At the PBEsol level, a vacant Mo site adjacent to a H interstitial defect in 2H-molybdenum disulfide (2H structure with measured lattice constants, Cs-symmetric defect in charge state -3) (remark: the structure may be metastable in r2SCAN) shows a bond length r(H–S) in the defect centre of 1.377 Å.